AlSi6CGe6 [P1], close pair by PET-OMAD-S (machine-learned potential) → interaction energy of the pair (negative for attraction) 0.201 eV
PbClBr [Pnma], (001) surface, 13.7 Å film by HISS → computed band gap 4.23 eV
intermetallic Y12Ni6Sn [Im-3], Ag-for-Ni substitution, 1/12 substitution by HSE (remark: doubtful: it includes the strain energy of another functional's geometry) → substitution energy 0.55 eV
Y3AlN (yttrium aluminum nitride) [Pm-3m], Co-for-Al substitution, 1/7 substitution by r²SCAN+rVV10 → density of states within about 0.4 eV of the Fermi level 0.396 states/eV per atom, spin polarisation near the Fermi level -3.21 %, net spin moment of the cell 1.573 μB, largest spin moment on one atom 2.086 μB
intermetallic Nb7WCo16 [P-43m] by SevenNet-l3i5 (machine-learned potential) → bulk modulus 218 GPa
RuCoPbO6 (ruthenium cobalt lead oxide) [P312], neutral vacant O site, 27-atom simulation cell by GGA-PBEsol (remark: doubtful) → density of states within about 0.4 eV of the Fermi level 0.591 states/eV per atom, spin polarisation near the Fermi level 9.70 %, net spin moment of the cell 2.429 μB, largest spin moment on one atom 0.569 μB
InS (indium sulfide), isolated sheet by GGA-PBEsol → electron effective mass 0.24 electron masses
intermetallic ZrIr [Cmcm], (001) surface, slab thickness = 6.5 Å by PET-MAD-S 1.6 (machine-learned potential) → surface energy 2.24 J/m²